Simulation summary

According to r²SCAN+rVV10, trigonal SnYb2Pb3Te6 in P3m1, no. 156 has a bulk modulus of 45 GPa.
At the r²SCAN+U level, triclinic MnCuBO3 in P1, no. 1 shows a V/N of 11.6 Å^3/atom.
According to r²SCAN+rVV10, monoclinic NiMnTi2Ge2 in P2_1/m, no. 11 has a formation energy of -0.63 eV/atom.
At the DFT-r2SCAN level, monoclinic HfPdO4 in P2_1, no. 4 shows a formation energy of -2.08 eV/atom.
At the DFT-r2SCAN level, Li7O2 in R-3m shows a density ρ of 1.26 g/cc, a formation energy ΔEcp relative to the most competing phases of 96 meV/atom, an atomisation energy per atom of 3.08 eV/atom and an electronic DOS g(EF) of 0.17 per eV per atom.
At the DFT-PBEsol level, the (120) surface of Ti3BO in Pnma shows a surface energy of 2.70 J/m².
At the DFT-r2SCAN level, Lu2MoO5 in C2/m shows a density ρ of 8.65 g/cc, a formation energy ΔEcp relative to the most competing phases of 8 meV/atom and an atomisation energy per atom of 6.78 eV/atom.
According to DFT-r2SCAN, ZnTa2N4 in P212121 has a net spin moment of 0.00 μB/atom.
At the r²SCAN+U+rVV10 level, orthorhombic VSn2O6 in Pnnm, no. 58 (remark: the magnetic order is undecided) shows a net spin moment of 0.11 μB/atom.
At the DFT-r2SCAN level, orthorhombic Rh2Co3Fe3 in Amm2, no. 38 shows a formation energy of -0.12 eV/atom.
According to r²SCAN+rVV10, monoclinic In3Lu2P5 in P2/m, no. 10 has a V/N of 23.2 Å^3/atom.
At the r²SCAN+rVV10 level, triclinic NbRhF8 in P-1, no. 2 shows a net spin moment of 0.00 μB/atom.
According to r²SCAN+rVV10, monoclinic CrFeTe5 in P2_1/c, no. 14 has a formation energy of -0.18 eV/atom.
At the DFT-r2SCAN level, μ-Co7Ta6 shows a bulk modulus of 211 GPa.
According to DFT-r2SCAN, LiFeCr4S8 in F-43m has a density ρ of 3.51 g/cc, a formation energy ΔEcp relative to the most competing phases of -18 meV/atom and an atomisation energy per atom of 4.18 eV/atom.
At the r²SCAN+rVV10 level, orthorhombic Zn2IrSb in Pnma, no. 62 shows a net spin moment of 0.00 μB/atom.
At the r²SCAN+rVV10 level, zinc-blende CoC shows a formation energy of 0.64 eV/atom.
At the DFT-PBEsol level, cubic CoRe3(111) in Pm-3n, no. 223 (NM calculation) shows a work function of 4.55 eV.
At the r²SCAN+U level, trigonal MgTiB2O6 in P-31c, no. 163 shows a theoretical VBM–CBM gap of 3.42 eV.
At the DFT-HSE06 level, rhombohedral Cs2K2Tc2O11P2 in R-3m, no. 166 shows a theoretical lowest direct bandgap of 3.10 eV, a density ρ of 4.04 g/cc and a formation energy ΔEcp relative to the most competing phases of 67 meV/atom.
At the DFT-r2SCAN level, orthorhombic PtRh5Co4 in Amm2, no. 38 shows a lowest zone-centre optical mode frequency of 101 1/cm and an ω_max(Γ) without LO-TO splitting of 246 1/cm.
At the DFT-r2SCAN level, monoclinic Mn8Pr4GeSi3C4 in Pm, no. 6 (remark: 4f moments left out) shows a max. atomic moment of 2.54 Bohr magnetons, a magnetisation μ0M of 0.00 T, an absolute spin polarisation at the Fermi level of 0.00 % and a ferromagnetic stabilization energy relative to the lowest competing magnetic order of -92 meV per magnetic atom.
At the DFT-r2SCAN level, orthorhombic Co2N in Pnnm, no. 58 shows a formation energy of 0.19 eV/atom.
At the DFT-r2SCAN level, triclinic RuCaBa2Sb3 in P-1, no. 2 shows a formation energy of -0.92 eV/atom.
According to DFT-r2SCAN, monoclinic VTa3 in C2/m, no. 12 has a V/N of 17.1 Å^3/atom.
According to DFT-r2SCAN, YW4B in Pmmn has a density ρ of 14.06 g/cc, a formation energy ΔEcp relative to the most competing phases of 38 meV/atom, an atomisation energy per atom of 7.16 eV/atom and an electronic DOS g(EF) of 0.41 per eV per atom.
According to r²SCAN+rVV10, trigonal ZrHfNi2S6 in P3m1, no. 156 has a formation energy of -1.21 eV/atom.
At the r²SCAN+U level, rhombohedral MoFeO3 in R-3, no. 148 shows a net spin moment of 0.40 μB/atom.
At the PBEsol+DMFT at 600 K with a fixed double counting, paramagnetic level, rhombohedral Mo2W3Ta2 in R-3m, no. 166 shows a DMFT gap in the paramagnetic phase of 0.0 eV, a mass renormalisation factor within DMFT of 1.02, a DMFT electronic specific heat coefficient per formula unit of 7.6 mJ/(mol K²), a largest DMFT instantaneous on-site magnetic moment (z component) of 1.71 Bohr magnetons and a largest long-time local moment (z component, paramagnetic DMFT) of 0.09 Bohr magnetons.
According to DFT-r2SCAN, orthorhombic Sr2TeO5 in Pnnm, no. 58 has a formation energy of -2.15 eV/atom.
According to G₀W₀@r²SCAN, monoclinic Al3Mg3N5 in Pc, no. 7 has a G0W0-corrected r2SCAN minimum direct band gap of 4.13 eV and an Eg,dir − Eg (G0W0 on r2SCAN) of 0.00 eV.
According to DFT-r2SCAN, rhombohedral ZrGe2N4 in R-3, no. 148 has a V/N of 13.8 Å^3/atom.